Calculated properties

Crystal	Symmetry	Case	Functional	Remark	Result
gas-phase reaction NbCl3 → NbCl2 + Cl	-	-	a collision-limit estimate on ωB97M(2)//PBE0-D3(BJ) with Lindemann falloff	not checked against measurements	log10 of an upper bound on the rate constant in s⁻¹ (300 °C, in 100 Pa of N2) -23.8
amorphous InZnO_x (In/Zn = 5/1)	-	In atom (bonded to 5 O; 3.39 Å from the defect) at an O vacancy (charge +2; the missing O was bonded to 3 In and 1 Zn; nearest metals Zn at 2.5 Å, In at 2.6 Å, In at 2.7 Å, In at 2.7 Å and In at 3.0 Å)	HSE06 on r²SCAN geometries	such values missed their lab check, which had only other elements; a learned potential made the glass	quadrupole coupling C_Q of ¹¹⁵In -265 MHz
gas-phase reaction Si(CH3)3(NHSi(CH3)3) + Si(O)(OSiH3)3 → Si(CH2)(CH3)2(NHSi(CH3)3) + Si(OH)(OSiH3)3	-	second reactant: a molecular model of a non-bridging oxygen, which is an Si-O radical; surface modeled: silica	PW6B95-D3(BJ)//ωB97X-D3(BJ)	not checked against measurements	activation enthalpy at 298 K (from separated reactants, doublet path) -36.2 kJ/mol
the gas-phase dissociation BCl3(py) → BCl3 + pyridine	-	py: pyridine	r²SCAN-D4//ωB97X-D3(BJ)	not checked against measurements	bond dissociation energy at 0 K 1.11 eV
tetragonal BaTiO3	P4mm, tetragonal	Y_Ba, optimal growth conditions for doping, Y at -2.44 eV and Ba at -1.67 eV on a chemical-potential scale where the pure elements are 0	r²SCAN with HSE06 band edges	the perfect host is probably unstable at 0 K; not checked against measurements	formation energy with Fermi level at valence band top (charge +1) -2.86 eV; formation energy with Fermi level in mid gap -1.21 eV
conversion of surface-bound cyclo[C(CH2)CCCCHCH] to cyclo[C(CH)CCCCHCH] by O adatoms, with OH* as co-product, on Ru(10-15)	-	-	optB88-vdW//rev-vdW-DF2	the same calculation in rev-vdW-DF2 missed its lab check	activation barrier from the separately adsorbed reactants 1.54 eV
tetragonal (P42/nmc) Hf0.5Zr0.5O2 with Er on 6.25% of the cation sites and compensating vacancies on 1.56% of the O sites	-	stress-free, one quasi-random Hf15Zr15Er2O63 cell	HSE06	not checked against measurements	shortest edge of the pseudocubic cell 5.082 Å; middle edge of the pseudocubic cell 5.090 Å; longest edge of the pseudocubic cell 5.173 Å
gaseous neopentasilane (Si5H12)	-	Si atom (bonded to 4 Si), isolated-molecule calculation	r²SCAN ΔSCF on r²SCAN+rVV10 geometries	-	core-level Si 2p3/2 binding energy (from the vacuum level, calibrated to one measured line) 105.53 eV; core-level Si 2p3/2 binding-energy shift (relative to Si bonded to 4 H in gaseous SiH4) -1.57 eV; initial-state part of the Si 2p3/2 shift (relative to Si bonded to 4 H in gaseous SiH4) 0.00 eV; final-state (screening) part of the Si 2p3/2 shift (relative to Si bonded to 4 H in gaseous SiH4) -1.57 eV